LDA predicts that Zr$_2$O(0 0 1) (P4$_2$/mnm, tetragonal) (4.9 Å film) (remark: doubtful: it includes the strain energy of another functional's geometry) has a surface energy γ of 1.96 J/m^2.